1. cobalt disilicide in Fm3̄m, #225, randomly placed Co atoms on Si sites, orientational average without atomic motion, starting from ferromagnetic order, defects on 18% of silicon positions or 12.1 out of 100 sites in the crystal: r2SCAN + Kubo-Greenwood on PBEsol geometries (remark: this functional tends to overestimate metals' moments) residual resistivity of one spin channel alone (spin parallel to the starting moments) 200 μΩ cm, residual resistivity of one spin channel alone (spin antiparallel to the starting moments) 680 μΩ cm